Computed values

trigonal BiGaTeO6 (P312)
functional: r2SCAN
bulk modulus: 152 GPa

TiRuRhB (F-43m)
functional: PBEsol
bulk modulus: 272 GPa

cubic Re7Fe (Fm-3m), on the lattice of Mn7Fe
functional: PBEsol
bulk modulus: 1257 GPa

monoclinic V2Nb7 (C2/m), at 2 GPa
functional: MACE-MPA-0 (machine-learned potential)
bulk modulus: 171 GPa

tetragonal ZrTiSn2Se2 (P4mm)
functional: r2SCAN
bulk modulus: 98 GPa

trigonal MnIr3Al2 (P-3m1)
functional: PBEsol
bulk modulus: 250 GPa

trigonal TiVS2Se2 (P-3m1)
functional: LDA
remark: doubtful
bulk modulus: 54 GPa

orthorhombic InGa3AsBi3 (Amm2), on the lattice of InGa3AsSb3
functional: r2SCAN
bulk modulus: 65 GPa

Sr4TeSe3 (I4/mmm)
functional: PET-MAD-S 1.6+D3(BJ) (machine-learned potential)
bulk modulus: 43 GPa

rhombohedral LiScHf2O6 (R3), on the lattice of LiScPb2O6
functional: SevenNet-0+D3(BJ) (machine-learned potential)
bulk modulus: 96 GPa

tetragonal PtIn2 (I4/mcm)
functional: HSE06
bulk modulus: 104 GPa

tetragonal Sr4Bi2O (I4mm)
functional: MACE-MPA-0 (machine-learned potential)
remark: doubtful
bulk modulus: 40 GPa

orthorhombic Ni2SbAsO8 (Imm2)
functional: SevenNet-0 (machine-learned potential)
bulk modulus: 103 GPa

tetragonal Sr4CuAuBi2 (P4/mmm)
functional: r2SCAN
bulk modulus: 37 GPa

orthorhombic NiCuSn8 (C222)
functional: PET-OMat-S (machine-learned potential)
bulk modulus: 43 GPa

TaCoNiAl5 (Pmm2)
functional: r2SCAN
bulk modulus: 151 GPa